Relaxed structures from a DFT study of Co on Mg's site in MgZn3Se4 (P-43m)

They can include metastable forms and reference structures, such as a clean host or a free molecule. Learned potentials proposed many of the starting structures, and made any amorphous part.

A periodic cell (CoMg5Se24Zn18, charge +1, atomic moments summing to 3.5 μB), relaxed in r2SCAN:
48
Lattice="-5.7376 -5.7376 5.7376 -5.7376 5.7376 5.7376 -5.7376 0 -11.4751" pbc="T T T"
Zn -8.586 0.037 -8.62
Se -7.224 1.489 -7.186
Zn -8.599 -2.87 -5.779
Mg -5.752 0.002 -5.71
Zn -8.614 2.887 -5.695
Se -10.103 -4.317 -4.371
Se -12.847 4.333 -4.363
Se -7.232 -1.494 -4.271
Se -10.008 1.467 -4.273
Se -12.963 -1.459 -4.247
Zn -11.506 -2.873 -2.869
Zn -8.601 -0.008 -2.865
Zn -2.863 -0.024 -2.857
Zn -11.426 2.887 -2.876
Zn -5.734 2.859 -2.863
Se -7.226 -4.274 -1.501
Se -10.001 -1.499 -1.495
Se -4.286 -1.456 -1.466
Se -12.927 1.487 -1.501
Se -7.208 1.465 -1.47
Se -10.007 4.29 -1.46
Zn -8.605 -2.88 -0.005
Mg -11.453 0 -0.031
Mg -5.758 -0.001 0.026
Zn -8.603 2.86 -0.004
Se -9.985 -4.274 1.494
Se -12.925 -1.456 1.46
Se -7.208 -1.502 1.49
Se -10.001 1.466 1.462
Se -4.285 1.489 1.496
Se -7.203 4.291 1.455
Zn -14.348 -0.025 2.85
Zn -5.7 -2.876 2.859
Zn -8.611 -0.009 2.857
Zn -11.476 2.858 2.855
Zn -5.784 2.888 2.872
Se -4.244 -1.462 4.239
Se -9.979 -1.493 4.266
Se -7.202 1.466 4.266
Se -7.107 -4.316 4.365
Se -4.367 4.338 4.361
Co -5.739 -5.731 5.737
Mg -11.46 0.002 5.704
Mg -5.735 -0.006 5.733
Zn -8.596 2.885 5.687
Zn -8.611 -2.87 5.773
Se -9.983 1.485 7.18
Zn -8.619 0.033 8.611

A periodic cell (CoMg5Se24Zn18, charge +3), relaxed in r2SCAN:
48
Lattice="-5.7376 -5.7376 5.7376 -5.7376 5.7376 5.7376 -5.7376 0 -11.4751" pbc="T T T"
Se -7.257 1.496 -7.169
Zn -8.593 -2.853 -5.829
Mg -5.778 -0.009 -5.688
Zn -8.621 2.883 -5.638
Se -10.177 -4.424 -4.433
Se -7.269 -1.53 -4.275
Se -10.018 1.452 -4.279
Zn -2.907 -0.102 -2.899
Zn -8.604 -0.034 -2.854
Zn -5.749 2.829 -2.853
Zn -11.386 2.871 -2.879
Zn -11.569 -2.868 -2.842
Se -7.237 -4.297 -1.53
Se -9.998 -1.558 -1.514
Se -4.318 -1.457 -1.466
Se -12.932 1.501 -1.521
Se -7.232 1.454 -1.47
Se -10.041 4.293 -1.463
Mg -11.439 -0.013 -0.062
Zn -8.612 -2.945 -0.008
Mg -5.794 -0.01 0.043
Zn -8.616 2.856 -0.014
Se -1.329 -1.297 1.299
Se -12.913 -1.461 1.446
Se -10 1.457 1.449
Se -7.191 4.29 1.442
Se -9.991 -4.299 1.511
Se -7.231 -1.553 1.498
Se -4.307 1.499 1.511
Zn -5.659 -2.867 2.813
Zn -8.632 -0.031 2.835
Zn -11.482 2.834 2.832
Zn -14.316 -0.102 2.88
Zn -2.889 0.083 2.884
Zn -5.851 2.872 2.865
Se -4.254 -1.471 4.22
Se -9.967 -1.529 4.253
Se -7.217 1.45 4.262
Se -7.058 -4.418 4.42
Zn -8.61 2.887 5.618
Co -5.756 -5.715 5.734
Mg -11.454 -0.009 5.67
Mg -5.747 -0.018 5.728
Zn -8.654 -2.847 5.818
Se -7.243 -1.467 7.235
Se -9.972 1.493 7.151
Zn -8.6 0.085 8.573
Se -10.18 -1.287 10.167

A periodic cell (CoMg5Se24Zn18, charge +3, atomic moments summing to 2 μB), relaxed in r2SCAN with forces of up to 0.12 eV/Å left:
48
Lattice="-5.7376 -5.7376 5.7376 -5.7376 5.7376 5.7376 -5.7376 0 -11.4751" pbc="T T T"
Se -7.118 -1.278 -10.091
Se -9.989 -1.469 -7.222
Se -7.246 1.499 -7.184
Zn -8.591 -2.89 -5.813
Mg -5.775 0.005 -5.696
Zn -8.594 2.89 -5.675
Se -10.122 -4.4 -4.375
Se -7.262 -1.522 -4.276
Se -10.01 1.486 -4.29
Zn -11.535 -2.897 -2.877
Zn -2.922 -0.068 -2.885
Zn -14.298 0.049 -2.9
Zn -8.604 -0.011 -2.87
Zn -11.382 2.905 -2.884
Zn -5.735 2.858 -2.858
Se -7.221 -4.274 -1.503
Se -9.997 -1.535 -1.525
Se -12.904 1.516 -1.537
Se -7.221 1.469 -1.476
Se -10.013 4.318 -1.464
Se -4.308 -1.45 -1.444
Mg -11.425 0.011 -0.063
Zn -8.607 -2.894 -0.003
Zn -8.602 2.861 -0.004
Mg -5.788 0.005 0.058
Se -12.904 -1.444 1.437
Se -9.99 -4.275 1.499
Se -7.215 -1.54 1.522
Se -9.983 1.47 1.469
Se -4.309 1.512 1.523
Se -7.195 4.318 1.461
Zn -11.477 2.855 2.848
Zn -5.669 -2.893 2.869
Zn -14.29 -0.065 2.88
Zn -8.607 -0.013 2.864
Zn -2.903 0.061 2.888
Zn -5.821 2.897 2.872
Se -9.954 -1.517 4.272
Se -7.197 1.482 4.283
Se -7.1 -4.398 4.38
Mg -11.434 0.012 5.695
Mg -5.736 -0.014 5.736
Zn -8.615 2.886 5.658
Co -5.736 5.721 5.733
Zn -8.62 -2.892 5.801
Se -7.219 -1.473 7.214
Se -9.957 1.501 7.186
Se -10.094 -1.285 10.084

A periodic cell (CoMg5Se24Zn18, charge +3, atomic moments summing to 3.5 μB), relaxed in r2SCAN:
48
Lattice="-5.7376 -5.7376 5.7376 -5.7376 5.7376 5.7376 -5.7376 0 -11.4751" pbc="T T T"
Se -7.249 1.494 -7.182
Zn -8.578 -2.883 -5.809
Mg -5.777 0.005 -5.705
Zn -8.592 2.884 -5.669
Se -10.116 -4.347 -4.381
Se -7.253 -1.515 -4.272
Se -10.018 1.485 -4.284
Zn -11.527 -2.889 -2.856
Zn -14.308 0.043 -2.901
Zn -8.605 -0.008 -2.873
Zn -2.907 -0.044 -2.885
Zn -11.396 2.886 -2.861
Zn -5.739 2.864 -2.861
Se -7.214 -4.269 -1.502
Se -9.99 -1.524 -1.516
Se -12.912 1.489 -1.52
Se -7.225 1.47 -1.479
Se -10.013 4.311 -1.465
Se -4.291 -1.442 -1.448
Mg -11.422 0.007 -0.051
Zn -8.608 -2.896 -0.002
Mg -5.79 0 0.045
Zn -8.6 2.865 -0.003
Se -12.916 -1.437 1.444
Se -1.363 -1.334 1.361
Se -9.999 -4.273 1.496
Se -7.224 -1.527 1.514
Se -9.982 1.472 1.472
Se -4.301 1.487 1.511
Se -7.193 4.311 1.46
Zn -5.679 -2.886 2.847
Zn -14.305 -0.041 2.875
Zn -8.608 -0.007 2.868
Zn -2.889 0.052 2.888
Zn -11.472 2.863 2.851
Zn -5.808 2.88 2.853
Se -4.249 -1.48 4.244
Se -9.963 -1.511 4.267
Se -7.188 1.48 4.28
Se -7.1 -4.351 4.382
Co -5.738 -5.731 5.736
Mg -11.433 0.012 5.7
Mg -5.733 -0.023 5.735
Zn -8.618 2.874 5.659
Zn -8.633 -2.884 5.795
Se -7.222 -1.483 7.221
Se -9.959 1.49 7.185
Se -10.115 -1.325 10.11

A periodic cell (CoMg5Se24Zn18, charge -1, atomic moments summing to 1.9 μB), relaxed in r2SCAN:
48
Lattice="-5.7376 -5.7376 5.7376 -5.7376 5.7376 5.7376 -5.7376 0 -11.4751" pbc="T T T"
Zn -8.593 -0.011 -8.616
Se -7.207 1.484 -7.2
Zn -8.62 2.913 -5.763
Zn -8.676 -2.926 -5.716
Mg -5.751 0.003 -5.729
Se -10.116 -4.365 -4.365
Se -7.23 -1.488 -4.275
Se -10.004 1.494 -4.27
Zn -11.453 -2.916 -2.927
Zn -5.744 -2.866 -2.866
Zn -8.616 -0.004 -2.876
Zn -11.509 2.929 -2.911
Zn -2.808 0.035 -2.815
Se -7.224 -4.274 -1.488
Se -10.01 -1.483 -1.479
Se -4.273 -1.458 -1.475
Se -12.941 1.497 -1.487
Se -7.205 1.467 -1.469
Se -10.01 4.28 -1.464
Zn -8.609 -2.873 0.001
Mg -11.482 0.009 -0.025
Mg -5.734 -0.002 0.021
Zn -8.601 2.884 -0.003
Se -1.427 -1.367 1.421
Se -9.994 -4.276 1.486
Se -12.939 -1.452 1.473
Se -7.206 -1.488 1.484
Se -10.004 1.47 1.463
Se -4.27 1.483 1.474
Se -7.2 4.285 1.464
Zn -14.409 0.033 2.815
Zn -11.468 -2.861 2.864
Zn -5.765 -2.92 2.935
Zn -8.597 -0.001 2.874
Zn -5.708 2.908 2.885
Se -9.991 -1.476 4.274
Se -4.274 -1.464 4.272
Se -7.209 1.497 4.269
Se -7.112 -4.361 4.375
Zn -8.55 -2.914 5.716
Mg -11.464 0.014 5.729
Mg -5.734 0.015 5.732
Co -5.699 5.617 5.693
Zn -8.579 2.927 5.775
Se -7.195 -1.463 7.195
Se -10.003 1.492 7.201
Zn -8.601 0.001 8.594
Se -10.005 -1.413 10.006

A periodic cell (CoMg5Se24Zn18, charge -3), relaxed in r2SCAN:
48
Lattice="-5.7376 -5.7376 5.7376 -5.7376 5.7376 5.7376 -5.7376 0 -11.4751" pbc="T T T"
Zn -8.527 -0.099 -8.678
Se -10.001 -1.488 -7.198
Se -7.189 1.456 -7.243
Se -10.153 4.424 -7.037
Zn -8.662 2.909 -5.855
Mg -5.726 0.024 -5.755
Zn -8.685 -2.945 -5.674
Mg -11.467 -0.019 -5.729
Se -10.146 -4.424 -4.428
Se -12.772 4.428 -4.43
Se -12.936 -1.491 -4.267
Se -7.197 -1.441 -4.259
Se -10.007 1.492 -4.274
Zn -11.407 -2.955 -2.966
Zn -8.603 0.039 -2.875
Zn -11.586 2.918 -2.936
Zn -5.724 -2.809 -2.832
Zn -14.406 -0.098 -2.79
Zn -2.769 0.083 -2.785
Se -7.204 -4.231 -1.455
Se -10.006 -1.434 -1.475
Se -12.968 1.465 -1.459
Se -7.18 1.499 -1.457
Se -10.012 4.276 -1.491
Se -4.224 -1.455 -1.441
Zn -8.602 -2.804 0.003
Co -17.192 0.003 0.007
Mg -11.5 0.017 0
Mg -5.695 0.017 0.018
Zn -8.598 2.929 0.002
Se -9.989 -4.237 1.467
Se -12.967 -1.462 1.454
Se -7.196 -1.434 1.488
Se -10.015 1.502 1.469
Se -4.223 1.469 1.468
Se -7.182 4.273 1.498
Zn -11.466 -2.815 2.842
Zn -14.412 0.077 2.795
Zn -8.592 0.049 2.888
Zn -5.611 2.918 2.947
Zn -5.798 -2.953 2.971
Se -10 -1.437 4.27
Se -7.187 1.495 4.29
Se -7.031 -4.433 4.442
Zn -8.505 -2.946 5.666
Mg -11.469 0.028 5.77
Zn -8.528 2.915 5.864
Se -10.003 1.461 7.252

A periodic cell (CoMg5Se24Zn18, charge -2, atomic moments summing to 1.2 μB), relaxed in r2SCAN with forces of up to 0.16 eV/Å left:
48
Lattice="-5.7376 -5.7376 5.7376 -5.7376 5.7376 5.7376 -5.7376 0 -11.4751" pbc="T T T"
Se -7.055 -1.321 -10.147
Zn -8.535 -0.083 -8.661
Se -10.003 -1.486 -7.198
Se -7.208 1.466 -7.222
Se -10.092 4.356 -7.112
Zn -8.623 2.926 -5.799
Zn -8.684 -2.952 -5.687
Mg -11.468 -0.005 -5.727
Mg -5.75 0.009 -5.747
Se -10.132 -4.388 -4.35
Se -12.939 -1.475 -4.257
Se -7.221 -1.48 -4.272
Se -9.997 1.499 -4.274
Zn -11.428 -2.919 -2.914
Zn -8.602 0.022 -2.879
Zn -11.524 2.946 -2.928
Zn -5.737 -2.843 -2.843
Zn -14.375 -0.053 -2.817
Zn -2.814 0.061 -2.817
Se -4.257 -1.451 -1.463
Se -9.996 -1.441 -1.464
Se -12.942 1.495 -1.48
Se -7.184 1.479 -1.462
Se -9.998 4.282 -1.468
Se -7.201 -4.244 -1.444
Co -17.138 0.024 -0.065
Zn -8.601 -2.828 0.014
Mg -11.484 0.025 -0.009
Mg -5.716 0.003 0.03
Zn -8.588 2.903 0.001
Se -10.008 -4.251 1.463
Se -7.19 -1.47 1.51
Se -12.945 -1.441 1.47
Se -10 1.489 1.473
Se -4.239 1.46 1.481
Se -7.19 4.284 1.485
Zn -14.385 0.066 2.829
Zn -11.464 -2.831 2.853
Zn -8.589 0.025 2.892
Zn -5.667 2.904 2.906
Zn -5.776 -2.957 2.959
Se -10.001 -1.447 4.276
Se -7.196 1.497 4.291
Se -7.115 -4.389 4.408
Zn -8.547 -2.918 5.707
Mg -11.453 0.028 5.766
Zn -8.544 2.949 5.809
Se -9.977 1.491 7.229

A periodic cell (CoMg5Se24Zn18, atomic moments summing to 2.7 μB), relaxed in r2SCAN:
48
Lattice="-5.7376 -5.7376 5.7376 -5.7376 5.7376 5.7376 -5.7376 0 -11.4751" pbc="T T T"
Zn -8.59 0.021 -8.619
Se -7.217 1.494 -7.194
Zn -8.632 -2.893 -5.753
Mg -5.752 0.004 -5.724
Zn -8.633 2.897 -5.729
Se -10.07 -4.328 -4.333
Se -7.226 -1.492 -4.275
Se -10.008 1.469 -4.268
Zn -11.481 -2.884 -2.892
Zn -8.604 -0.009 -2.872
Zn -11.461 2.906 -2.897
Zn -5.732 2.859 -2.87
Zn -2.852 -0.011 -2.846
Se -7.22 -4.278 -1.49
Se -10.004 -1.489 -1.486
Se -4.281 -1.468 -1.467
Se -12.931 1.494 -1.494
Se -7.204 1.461 -1.469
Se -10.007 4.28 -1.461
Se -15.796 -1.392 -1.412
Zn -8.605 -2.876 -0.004
Mg -11.471 0.002 -0.027
Mg -5.74 0.001 0.023
Zn -8.602 2.862 -0.005
Se -1.415 -1.394 1.409
Se -9.99 -4.278 1.482
Se -12.931 -1.466 1.462
Se -7.205 -1.491 1.482
Se -10.003 1.463 1.461
Se -4.28 1.496 1.489
Se -7.205 4.283 1.456
Zn -14.362 -0.013 2.84
Zn -5.723 -2.884 2.886
Zn -8.607 -0.009 2.864
Zn -11.477 2.859 2.861
Zn -5.746 2.911 2.891
Se -7.139 -4.328 4.325
Se -9.985 -1.492 4.269
Se -4.255 -1.457 4.254
Se -7.201 1.469 4.26
Co -5.738 -5.734 5.736
Zn -8.579 -2.895 5.743
Mg -11.46 0.004 5.718
Mg -5.738 -0.001 5.736
Zn -8.576 2.894 5.722
Se -7.218 -1.461 7.215
Se -9.992 1.491 7.187
Zn -8.619 0.017 8.612

A periodic cell (CoMg5Se24Zn18, charge +2, atomic moments summing to 1.2 μB), relaxed in r2SCAN with forces of up to 0.13 eV/Å left:
48
Lattice="-5.7376 -5.7376 5.7376 -5.7376 5.7376 5.7376 -5.7376 0 -11.4751" pbc="T T T"
Zn -8.625 0.056 -8.581
Se -7.243 1.496 -7.173
Zn -8.598 -2.884 -5.815
Mg -5.769 0.008 -5.691
Zn -8.596 2.908 -5.677
Se -10.122 -4.397 -4.396
Se -12.945 -1.469 -4.261
Se -7.263 -1.514 -4.281
Se -10.006 1.492 -4.284
Zn -11.535 -2.902 -2.873
Zn -2.9 -0.08 -2.878
Zn -8.606 -0.008 -2.864
Zn -11.395 2.919 -2.894
Zn -5.726 2.855 -2.848
Se -7.234 -4.278 -1.509
Se -10.006 -1.528 -1.519
Se -4.318 -1.455 -1.46
Se -12.914 1.513 -1.541
Se -7.214 1.462 -1.468
Se -15.811 -1.309 -1.38
Se -10.017 4.303 -1.449
Mg -11.443 0.012 -0.061
Zn -8.607 -2.886 -0.003
Zn -8.604 2.86 -0.004
Mg -5.772 0.006 0.056
Se -1.401 -1.298 1.373
Se -7.191 4.303 1.447
Se -9.978 -4.279 1.506
Se -12.896 -1.45 1.455
Se -7.207 -1.533 1.518
Se -9.994 1.464 1.462
Se -4.296 1.508 1.524
Zn -11.485 2.853 2.842
Zn -5.672 -2.9 2.867
Zn -14.313 -0.077 2.874
Zn -8.607 -0.008 2.86
Zn -5.803 2.911 2.875
Se -9.954 -1.507 4.276
Se -4.262 -1.465 4.252
Se -7.199 1.492 4.274
Se -7.099 -4.396 4.398
Mg -11.442 0.014 5.69
Mg -5.737 0.006 5.736
Zn -8.608 2.905 5.664
Co -5.735 5.716 5.731
Zn -8.613 -2.883 5.799
Se -9.959 1.496 7.176
Zn -8.576 0.04 8.573

A periodic cell (CoMg5Se24Zn18, charge +2, atomic moments summing to 2.7 μB), relaxed in r2SCAN with forces of up to 0.11 eV/Å left:
48
Lattice="-5.7376 -5.7376 5.7376 -5.7376 5.7376 5.7376 -5.7376 0 -11.4751" pbc="T T T"
Se -7.253 1.488 -7.177
Zn -8.571 -2.895 -5.803
Mg -5.77 0.003 -5.7
Zn -8.59 2.914 -5.672
Se -10.104 -4.363 -4.366
Se -7.254 -1.512 -4.276
Se -10.007 1.491 -4.289
Zn -14.306 0.03 -2.901
Zn -8.603 -0.006 -2.87
Zn -2.913 -0.048 -2.892
Zn -11.384 2.917 -2.881
Zn -5.733 2.855 -2.854
Zn -11.516 -2.902 -2.85
Se -7.215 -4.27 -1.493
Se -10 -1.514 -1.511
Se -4.311 -1.445 -1.465
Se -12.901 1.493 -1.536
Se -7.219 1.466 -1.473
Se -10.006 4.311 -1.45
Zn -8.607 -2.884 -0.004
Mg -11.428 0.006 -0.04
Mg -5.783 0.002 0.038
Zn -8.604 2.861 -0.005
Se -1.374 -1.343 1.373
Se -7.206 4.312 1.446
Se -9.999 -4.271 1.487
Se -7.213 -1.518 1.509
Se -12.899 -1.443 1.461
Se -9.989 1.469 1.468
Se -4.31 1.492 1.525
Zn -5.692 -2.899 2.842
Zn -11.477 2.853 2.848
Zn -14.299 -0.048 2.885
Zn -8.608 -0.005 2.865
Zn -2.895 0.043 2.891
Zn -5.815 2.918 2.866
Se -9.962 -1.506 4.272
Se -4.261 -1.496 4.254
Se -7.196 1.49 4.279
Se -7.112 -4.365 4.366
Co -5.737 -5.72 5.736
Mg -11.443 0.007 5.696
Mg -5.736 -0.003 5.736
Zn -8.612 2.908 5.657
Zn -8.638 -2.898 5.786
Se -7.212 -1.5 7.213
Se -9.953 1.488 7.177
Se -10.103 -1.345 10.101

A periodic cell (CoMg5Se24Zn18, charge +2, atomic moments summing to 4.2 μB), relaxed in r2SCAN with forces of up to 0.11 eV/Å left:
48
Lattice="-5.7376 -5.7376 5.7376 -5.7376 5.7376 5.7376 -5.7376 0 -11.4751" pbc="T T T"
Se -7.105 -1.348 -10.104
Se -7.226 1.496 -7.184
Zn -8.596 -2.869 -5.783
Mg -5.758 0 -5.7
Zn -8.605 2.875 -5.679
Se -10.107 -4.352 -4.372
Se -7.238 -1.503 -4.266
Se -10.015 1.466 -4.277
Zn -11.514 -2.873 -2.866
Zn -8.603 -0.011 -2.864
Zn -2.893 -0.038 -2.872
Zn -11.405 2.881 -2.865
Zn -5.737 2.857 -2.864
Se -7.219 -4.273 -1.501
Se -9.993 -1.515 -1.503
Se -4.286 -1.452 -1.453
Se -12.919 1.498 -1.498
Se -7.214 1.468 -1.473
Se -10.009 4.303 -1.463
Zn -8.606 -2.895 -0.002
Mg -11.434 -0.003 -0.036
Mg -5.779 -0.007 0.031
Zn -8.601 2.854 -0.003
Se -12.924 -1.451 1.447
Se -9.992 -4.274 1.495
Se -7.217 -1.518 1.502
Se -9.993 1.469 1.466
Se -4.295 1.497 1.491
Se -7.2 4.303 1.459
Zn -5.694 -2.878 2.858
Zn -14.319 -0.037 2.863
Zn -8.609 -0.011 2.859
Zn -2.88 0.07 2.879
Zn -11.475 2.854 2.854
Zn -5.8 2.88 2.859
Se -4.243 -1.468 4.238
Se -9.975 -1.5 4.261
Se -7.194 1.466 4.271
Se -7.107 -4.355 4.373
Mg -11.453 0.003 5.696
Mg -5.733 -0.018 5.732
Zn -8.604 2.876 5.669
Co -5.736 5.737 5.735
Zn -8.618 -2.87 5.773
Se -7.228 -1.466 7.224
Se -9.981 1.495 7.178
Zn -8.583 0.068 8.581
Se -10.105 -1.34 10.1

A periodic cell (CoMg11Se48Zn36, charge +1, atomic moments summing to 3.5 μB), relaxed in r2SCAN:
96
Lattice="5.7376 11.4751 5.7376 5.7376 5.7376 -11.4751 -5.7376 11.4751 -5.7376" pbc="T T T"
Zn 0.01 14.368 -14.368
Zn 2.87 11.47 -14.341
Se 1.468 15.753 -12.946
Co 5.74 5.752 -11.47
Zn 2.887 8.594 -11.457
Mg -0.004 11.478 -11.476
Zn 2.865 14.356 -11.48
Mg -0.005 17.22 -11.472
Zn 2.863 20.088 -11.481
Se 4.273 10.014 -10.006
Se 1.462 12.955 -10.005
Se -1.478 15.752 -10.005
Se 4.264 15.753 -10.004
Se 1.467 18.69 -10.007
Se 4.267 21.479 -10.006
Zn 2.89 5.746 -8.626
Zn -0.01 8.612 -8.604
Zn 5.729 8.596 -8.62
Zn -2.891 11.485 -8.585
Zn 2.87 11.487 -8.613
Zn -0.01 14.355 -8.606
Zn 5.744 14.365 -8.603
Zn 2.861 17.223 -8.607
Zn 5.735 20.086 -8.601
Zn 2.87 22.961 -8.612
Se 4.269 7.211 -7.207
Se 1.469 10.014 -7.214
Se 7.205 9.995 -7.226
Se -1.471 12.948 -7.206
Se 4.27 12.955 -7.208
Se 1.462 15.753 -7.2
Se 7.21 15.758 -7.201
Se 4.259 18.688 -7.2
Se 1.473 21.489 -7.213
Se 7.222 21.463 -7.196
Se 4.279 24.438 -7.226
Se 10.079 18.618 -7.129
Zn 2.868 2.875 -5.745
Zn -2.896 8.632 -5.727
Zn 2.868 8.618 -5.746
Mg 0.002 11.483 -5.741
Mg 5.752 11.489 -5.746
Zn -2.884 14.334 -5.745
Zn 2.869 14.352 -5.741
Zn 8.639 14.382 -5.745
Mg -0.01 17.227 -5.723
Mg 5.734 17.223 -5.733
Zn 2.856 20.088 -5.729
Se 1.468 7.218 -4.275
Se -1.473 10.016 -4.269
Se 4.274 10.016 -4.274
Se -4.339 12.886 -4.338
Se 1.467 12.952 -4.27
Se 7.233 12.969 -4.283
Se -1.49 15.733 -4.27
Se 4.261 15.751 -4.263
Se 10.082 15.825 -4.334
Se 7.201 18.687 -4.26
Se 4.249 21.491 -4.255
Se 1.452 18.707 -4.241
Zn 2.859 5.748 -2.868
Zn -0.006 8.618 -2.872
Zn 5.732 8.614 -2.867
Zn -2.893 11.482 -2.892
Zn 2.867 11.484 -2.876
Zn 5.744 14.349 -2.88
Zn -0.007 14.35 -2.874
Zn 2.861 17.223 -2.867
Zn 0.014 2.855 -2.847
Zn -0.008 20.119 -2.835
Se 1.467 4.276 -1.464
Se -1.473 7.214 -1.472
Se 4.264 7.216 -1.467
Se 1.468 10.016 -1.472
Se -1.487 12.944 -1.486
Se 4.272 12.95 -1.477
Se 1.467 15.741 -1.47
Se 7.219 15.753 -1.488
Se -1.468 18.685 -1.468
Se 4.246 18.699 -1.456
Se 1.402 21.565 -1.393
Mg 0.001 5.756 0.002
Zn 2.87 8.627 0.006
Mg 0.001 11.496 0.002
Mg 5.74 11.485 -0.002
Zn 2.872 14.349 -0.001
Mg -0.001 17.217 0
Mg 5.735 17.215 -0.002
Se 1.47 7.223 1.472
Se 4.272 10.02 1.474
Se 1.487 12.946 1.488
Se 7.211 12.949 1.466
Se 4.276 15.725 1.487
Se 1.471 18.677 1.472
Zn 2.864 5.744 2.866
Zn 2.894 11.483 2.896

A periodic cell (CoMg11Se48Zn36, charge -1, atomic moments summing to 1.9 μB), relaxed in r2SCAN:
96
Lattice="5.7376 11.4751 5.7376 5.7376 5.7376 -11.4751 -5.7376 11.4751 -5.7376" pbc="T T T"
Se 1.372 18.585 -15.831
Zn 2.817 17.258 -14.385
Zn 2.883 22.963 -14.319
Se 4.269 12.945 -12.938
Se 1.469 15.755 -12.946
Se 4.256 18.689 -12.948
Se 4.273 24.442 -12.933
Mg 5.739 11.478 -11.465
Zn 2.855 14.352 -11.483
Mg -0.006 17.214 -11.483
Mg 5.731 17.226 -11.475
Zn 2.863 20.094 -11.482
Mg 5.736 22.97 -11.472
Se 4.274 10.002 -10.004
Se 1.461 12.948 -9.999
Se 7.21 12.954 -9.995
Se -1.474 15.747 -10.001
Se 4.269 15.747 -10.002
Se 1.46 18.691 -10.008
Se 7.203 18.697 -10.006
Se 4.259 21.495 -10.005
Se 7.202 24.431 -10
Zn 5.778 8.556 -8.654
Zn 2.871 11.466 -8.615
Zn -0.021 14.337 -8.592
Zn 5.754 14.365 -8.587
Zn 2.859 17.218 -8.611
Zn 8.62 17.246 -8.574
Zn 5.734 20.099 -8.605
Zn 2.863 22.968 -8.599
Zn 8.592 22.956 -8.611
Zn 5.704 25.879 -8.649
Se 4.274 7.21 -7.214
Se 1.464 10.01 -7.203
Se 7.201 10.004 -7.219
Se -1.485 12.947 -7.191
Se 4.269 12.947 -7.208
Se 1.459 15.752 -7.2
Se 7.221 15.755 -7.191
Se 4.263 18.686 -7.206
Se 10.011 18.683 -7.178
Se 1.461 21.487 -7.203
Se 7.191 21.499 -7.197
Se 4.266 24.44 -7.211
Mg 0.016 5.736 -5.752
Zn 2.875 8.602 -5.749
Mg -0.015 11.474 -5.732
Mg 5.75 11.483 -5.742
Zn -2.926 14.292 -5.686
Zn 2.864 14.341 -5.74
Zn 8.676 14.415 -5.684
Mg -0.012 17.215 -5.72
Mg 5.743 17.221 -5.735
Zn 2.859 20.078 -5.729
Zn 8.609 20.074 -5.745
Mg 5.711 22.96 -5.725
Se 10.123 15.853 -4.359
Se 1.473 7.21 -4.268
Se -1.477 10.013 -4.258
Se 4.271 10.018 -4.271
Se 1.459 12.952 -4.267
Se 7.223 12.964 -4.28
Se -1.49 15.741 -4.264
Se 4.269 15.744 -4.271
Se 1.455 18.696 -4.251
Se 7.214 18.678 -4.264
Se 4.247 21.481 -4.251
Zn 2.856 5.726 -2.856
Zn -0.009 8.615 -2.874
Zn 5.725 8.606 -2.862
Zn 2.865 11.485 -2.869
Zn 5.749 14.343 -2.868
Zn -0.015 14.357 -2.864
Zn 2.87 17.222 -2.873
Zn 8.671 17.177 -2.921
Zn 5.737 20.074 -2.874
Zn 0.046 20.139 -2.796
Zn 2.822 22.91 -2.801
Se 1.463 4.263 -1.453
Se 4.261 7.21 -1.457
Se 1.471 10.014 -1.462
Se 4.271 12.951 -1.464
Se 7.227 15.744 -1.484
Se 1.466 15.755 -1.469
Se 4.271 18.683 -1.469
Se 1.408 21.553 -1.347
Zn 2.88 8.63 0.026
Mg 5.736 11.482 0.017
Zn 8.59 14.333 0.012
Zn 2.871 14.364 0.008
Zn 2.844 20.106 -0.015
Se 4.277 10.019 1.499
Se 7.202 12.939 1.494
Se 4.276 15.758 1.469
Zn 5.712 14.329 2.899
Co 5.681 11.549 5.634
